{"formula": "MgZn3Se2Te2", "sg": "No. 25", "xc": "SevenNet-l3i5 (machine-learned potential)", "volume [Å³ per atom]": 27.5}
{"formula": "RbZnP", "sg": "P-6m2", "xc": "r2SCAN+D3(BJ)", "mean electron mass [electron masses]": 0.19}
{"formula": "Mo2CrRuN4", "sg": "No. 164", "xc": "PBEsol+DMFT", "largest lasting moment of a d shell in the paramagnet [μB]": 0.835, "largest instantaneous moment of a d shell [μB]": 2.065, "mass enhancement of the quasiparticles": 1.490}
{"formula": "LaRu2Si2N", "sg": "I4/mmm", "case": "(100) surface, 4.1 Å film", "xc": "r2SCAN", "remark": "doubtful", "density of states within about 0.2 eV of the Fermi level [states/eV per atom]": 0.390}
{"formula": "Cu7Sn", "sg": "Fm-3m", "case": "Bi substituting for Sn, 1 in 4", "xc": "HSE06", "density of states within about 0.4 eV of the Fermi level [states/eV per atom]": 0.232}
{"formula": "Ir2CoZn", "sg": "R3m", "case": "(11-20) surface, 8.1 Å film", "xc": "HSE06", "work function [eV]": 4.33}
{"formula": "Au8Ga3Sn2", "sg": "No. 12", "case": "silicon at the gallium position (8-fold site), 1-in-6 replacement", "xc": "PBEsol", "density of states within about 0.4 eV of the Fermi level [states/eV per atom]": 0.311}
{"formula": "ilmenite-type ZnGeO3", "sg": "R-3", "case": "(10-11) surface, 16.5 Å film", "xc": "HSEsol", "calculated band gap [eV]": 3.55}
{"formula": "Ca2Au3Ga4Al", "sg": "No. 115", "case": "neutral vacant gallium site (site 1 of 3), supercell size: 30 atoms", "xc": "r2SCAN", "mean outward shift of the defect site's first shell of neighbours [Å]": -0.024, "largest shift of a host atom [Å]": 0.064}
{"formula": "ZrSnS2Te2", "sg": "No. 164", "case": "neutral interstitial hydrogen atom, 24-atom cell, μi = μi(pure element)", "xc": "vdW-DF2", "remark": "doubtful: it includes the strain energy of another functional's geometry", "defect formation energy [eV]": 0.71}
{"formula": "CoCrS2Br2", "sg": "No. 11", "case": "two-dimensional (2D) nanosheet, thickness of 2 layers", "xc": "r2SCAN+rVV10", "largest spin moment on one atom [μB]": 3.022}
{"formula": "LaRhSi2", "sg": "No. 15", "xc": "r2SCAN", "lattice constant a [Å]": 4.344, "lattice constant b [Å]": 16.95, "lattice constant c [Å]": 4.202}